Calculated properties

formula	space group	case	method	work function [eV]	experiment
MgZr8(331) surface	Cmcm	-	DFT (r2SCAN)	3.7	-
Al	Fm-3m	(100) surface	r2SCAN+rVV10	4.4	work function 4.2 eV (fcc, single crystal, (100) face)
AgBiTe(001) surface	C2/m	-	r2SCAN+rVV10	4.7	-
AuCu3-type LuPd3(111) surface	-	-	DFT (r2SCAN)	4.2	-
Ni3InGa2	P6/mmm	(10-11) surface, no spin	DFT (r2SCAN)	4.3	-
VNiSi(001) surface	Pnma	-	DFT (r2SCAN)	4.2	-
Dy2Rh6B(110) surface	Fm-3m	-	DFT (r2SCAN)	4.0	-
Hf3NiGe3(20-1) surface	C2/m	no spin	DFT (r2SCAN)	4.4	-
NiAs-type ScTe(10-10) surface	P63/mmc	-	r2SCAN+rVV10	3.8	-
Ta2Nb3Mo2(10-10) surface	R-3m	-	DFT (r2SCAN)	3.8	-
PrAuSb2(111) surface	P4/nmm	-	r2SCAN+rVV10	4.3	-
Nb2VC2(201) surface	C2/m	-	DFT (PBEsol)	3.5	-
ScGe(001) surface	Pnma	-	DFT (r2SCAN)	3.7	-
Ni5CuSi3(10-10) surface	P63/mcm	no spin	DFT (r2SCAN)	5.1	-
FeRh4Si2(102) surface	Pnma	-	DFT (r2SCAN)	4.6	-
Zr5Al3	I4/mcm	(112) surface	DFT (r2SCAN)	3.9	Zr5Al3 (phase not stated): work function 3 eV (1550 K, approximate)
Hf3PtN(011) surface	Cmcm	-	DFT (r2SCAN)	3.7	-
ZrPt(010) surface	Cmcm	-	r2SCAN+rVV10	3.9	-
Sr3Pt4In4	Immm	(011) surface	DFT (r2SCAN)	2.8	-
PtTl(10-10) surface	P63/mmc	-	RPBE	4.0	-
Y5HfN6	C2/m	(131) surface	r2SCAN+rVV10	1.9	-
HfTiRe	Imma	(112) surface	DFT (r2SCAN)	3.8	-
Zr2Ni2Ag(211) surface	P4/mbm	no spin	DFT (r2SCAN)	3.8	-
Cu6Sn5(31-4) surface	C2/c	-	DFT (r2SCAN)	4.5	-